According to rev-vdW-DF2, CH3C(O)CHC(CH2)O* on Ni(111) (remark: this method missed its lab check) has a formation energy relative to CH4(g), H2O(g) and H2(g) of 4.73 eV. According to rev-vdW-DF2, NH adsorbed on Rh(211) (remark: this method missed its lab check) has an energy of formation from NH3(g) and H2(g) of -0.24 eV. At the HSE06 (relaxed in HSE06) level, O_i in a-Ga-Zn-O (Ga:Zn = 2:1) (at a site where it rests at charge 0 as a peroxide ion, with O bonded to Ga at 2.04 Å, Ga at 2.21 Å, and O bonded to Zn at 1.94 Å, Ga at 2.03 Å, Fermi level at the conduction band minimum, against ½O2) (remark: a learned potential made the glass; not checked against measurements, and a related check on crystals missed; one site in one model) shows a defect formation energy, q = 0 of 1.21 eV, a defect formation energy, q = -1 of -0.29 eV and a defect formation energy, q = -2 of -2.28 eV. According to r2SCAN+rVV10//rev-vdW-DF2, Mo((CH3)3CN)(N(CH3)2)2 adsorbed on Si-terminated Mo3Si(110) (remark: the same calculation in rev-vdW-DF2 missed its lab check) has an E_form using solid Mo and CH4, NH3 and H2 gases as references of 5.61 eV. According to RPBE//rev-vdW-DF2, BHOH* on Ru(0001) (remark: the same calculation in rev-vdW-DF2 missed its lab check; a bond is so stretched that an adsorbate may be little more than its pieces) has a formation energy relative to BH3(g), H2O(g) and H2(g) of -2.50 eV. At the DFT-HSE06 level, V_O near the interface of SiO2 and Si3N4, with SiO2 on top (5.1 Å into the amorphous SiO2 from interface 1, at a site bonded to 2 Si, Fermi level at the VBM of amorphous Si3N4, against O2 molecules) (remark: one site in one model; not checked against measurements) shows a formation energy (q = 0) of 5.47 eV. According to rev-vdW-DF2, CH2CCH adsorbed on the N/Ti-terminated TiN(100) surface (remark: this method missed its lab check) has an energy of formation from CH4(g) and H2(g) of 4.12 eV. At the rev-vdW-DF2 level, CHCH(O)CHC adsorbed on Ir(111) (remark: this method missed its lab check) shows a formation energy relative to CH4(g), H2O(g) and H2(g) of 4.76 eV. At the r2SCAN+rVV10//rev-vdW-DF2 level, NH2 adsorbed on Si-terminated HfSi(210) (axes b < c < a) (remark: the same calculation in rev-vdW-DF2 missed its lab check) shows an energy of formation from NH3(g) and H2(g) of -0.86 eV. At the DFT-HSE06 level, fluorine incorporated in place of oxygen in an amorphous In-Zn-O network (In-to-Zn ratio of 1 to 1) (at an O site originally bonded to Zn at 1.95 Å, In at 2.05 Å, In at 2.11 Å, Fermi level at the conduction band minimum, against ½F2 and ½O2) (remark: a learned potential made the glass; not checked against measurements; one site in one model; the ion has left its site, so it's more like an interstitial near a neutral vacancy) shows a defect formation energy, q = -1 of 0.49 eV. At the DFT-r2SCAN level, Cl on O's site in amorphous In-Ga-Zn oxide (In:Ga:Zn = 5:1:6) (at an O site originally bonded to Zn at 1.94 Å, Zn at 1.97 Å, Zn at 2.03 Å, In at 2.10 Å, Fermi level at the conduction band minimum, against ½Cl2 and ½O2) (remark: a learned potential made the glass; not checked against measurements; one site in one model) shows a defect formation energy, q = +1 of 1.07 eV. According to RPBE//rev-vdW-DF2, BHF* on Mo(111) (remark: the same calculation in rev-vdW-DF2 missed its lab check) has a formation energy relative to BH3(g), HF(g) and H2(g) of -2.37 eV.